Simulation summary

[LDA] orthorhombic Zr3Ir4Si4 (zirconium iridium silicide) (Immm, orthorhombic): bulk modulus B0 = 234 GPa
[LDA] Ir2TaAl (I4/mmm): formation energy from the elements = -0.74 eV atom⁻¹